First-principles data

r2SCAN run on α-strontium metasilicate finished: density = 3.65 g/cm³, cohesive energy = 6.27 eV/atom [measured: density = 3.65 g/cm³ (monoclinic)]
r2SCAN+U run on Sr16Co7PdMo8O48 [P-1] finished: net moment = 0.29 μB per atom